| Compound | Symmetry | Theory | Remark | Formation energy [eV/atom] | experiment |
|---|---|---|---|---|---|
| TlInS2-III | P63/mmc | SevenNet-0 (machine-learned potential) | - | -0.54 | - |
| magnesium phosphide | Ia-3 | RPBE | doubtful: it includes the strain energy of another functional's geometry | -0.66 | formation enthalpy -464.42 kJ/mol (298 K) |
| B19 WIr | - | DFT (PBE) | - | -0.30 | - |
| SnZr2MoS8 | P3m1 | DFT (LDA) | doubtful: it includes the strain energy of another functional's geometry | -1.12 | - |